SCAN predicts that hexagonal chromium monohydride has an isotropic Poisson's ratio of 0.114.